reaction Mo(PhEt)2* → Mo(PhEt)* + PhEt* on Mo(321) precovered with 9.0 NH per nm², 1.67 nm² cell, PhEt: ethylbenzene; harmonic transition-state theory on optB88-vdW//rev-vdW-DF2 (remark: the same calculation in rev-vdW-DF2 missed its lab check on clean surfaces' barriers; the saddle has no imaginary mode on a rigid slab; the layer rearranges into a higher form than its reference, and a lower one may exist; the search may have missed a lower arrangement of the layer; getting through the layer probably has a higher barrier; may be too fast, as any rise to the separated fragments isn't counted); log10(kf/s⁻¹) at 200 °C 8.3; log10(kf/s⁻¹) at 300 °C 8.7; log10(kf/s⁻¹) at 400 °C 9.1; log10 γ (reaction probability per gas-phase collision with the surface, no blocking by the layer, 300 °C) -1.7
surface reaction HCN_ads → CN_ads + H_ads on single-crystal Pt(111); harmonic transition-state theory on rev-vdW-DF2 (remark: this method missed its lab check on barriers); log10(kf/s⁻¹) at 200 °C 4.5; log10(kf/s⁻¹) at 300 °C 6.1; log10(kf/s⁻¹) at 400 °C 7.2; lg(k_rev/s⁻¹) at 300 °C, site-normalised, unit coverages 5.2; log10 of the reactive sticking coefficient at 300 °C -1.1
surface reaction SiHF3_ads → SiHF2_ads + F_ads on single-crystal Rh(100); harmonic transition-state theory on optB88-vdW//rev-vdW-DF2 (remark: the same calculation in rev-vdW-DF2 missed its lab check on barriers; it probably has a faster way to split; DFT didn't follow the whole path); log10(kf/s⁻¹) at 200 °C 4.5; log10(kf/s⁻¹) at 300 °C 5.8; log10(kf/s⁻¹) at 400 °C 6.7; lg(k_rev/s⁻¹) at 300 °C, site-normalised, unit coverages 9.6; log10 of the reactive sticking coefficient at 300 °C -7.0
the reaction Ru(acac)2(CO)2* → Ru(CH3C(O)CHC(CH2)O)(acac)(CO)2* + H* on Ru(10-15), acac: acetylacetonate; harmonic transition-state theory on r2SCAN+rVV10//rev-vdW-DF2 (remark: the same calculation in rev-vdW-DF2 missed its lab check on barriers; the barrier may be far too high, as the path may not begin at the reactant's lowest pose); log10(kf/s⁻¹) at 200 °C 10.3
elementary step AlClF2* → AlF2* + Cl* on D0₂₃-type ZrAl3(110) with Al termination; harmonic transition-state theory on RPBE//rev-vdW-DF2; log10(kf/s⁻¹) at 200 °C 10.1; log10(kf/s⁻¹) at 300 °C 10.6; log10(kf/s⁻¹) at 400 °C 11.0; lg(k_rev/s⁻¹) at 300 °C, site-normalised, unit coverages 11.0; log10 of the reactive sticking coefficient at 300 °C 0.0
reaction Al(acac)(CH3)* → Al(acac)* + CH3* on Al-terminated Ni2Al3(10-11), acac: acetylacetonate; harmonic transition-state theory on optB88-vdW//rev-vdW-DF2 (remark: the same calculation in rev-vdW-DF2 missed its lab check on barriers; only an estimate, as no saddle converged); log10(kf/s⁻¹) at 200 °C 2.5; log10(kf/s⁻¹) at 300 °C 4.3; log10(kf/s⁻¹) at 400 °C 5.5; lg(k_rev/s⁻¹) at 300 °C, site-normalised, unit coverages 6.9
reaction Ru(acac)3* + H* → Ru(acac)2* + Hacac* on Al/Ru-terminated RuAl(110), Hacac: acetylacetone (enol), acac: acetylacetonate; harmonic transition-state theory on optB88-vdW//rev-vdW-DF2 (remark: the same calculation in rev-vdW-DF2 missed its lab check on barriers; the path may rise further; the barrier may be far too high, as the path may not begin at the reactant's lowest pose; only an estimate, as no saddle converged); log10 of the forward rate constant in s⁻¹ at 200 °C, per site at unit coverages -12.3; log10 of the forward rate constant in s⁻¹ at 300 °C, per site at unit coverages -8.1; log10 of the forward rate constant in s⁻¹ at 400 °C, per site at unit coverages -5.2; lg(k_rev/s⁻¹) at 300 °C, site-normalised, unit coverages -5.9
the reaction SiH3CH3* → SiH2CH3* + H* on Si/Ti-terminated Ti5Si3(0001); harmonic transition-state theory on r2SCAN+rVV10//rev-vdW-DF2 (remark: the same calculation in rev-vdW-DF2 missed its lab check on barriers; run without spin, with rev-vdW-DF2's change with spin added; the program warned about an electronic state; it probably has a faster way to split); log10(kf/s⁻¹) at 200 °C 8.3; log10(kf/s⁻¹) at 300 °C 9.2; log10(kf/s⁻¹) at 400 °C 9.8; lg(k_rev/s⁻¹) at 300 °C, site-normalised, unit coverages -0.6; log10 of the reactive sticking coefficient at 300 °C 0.0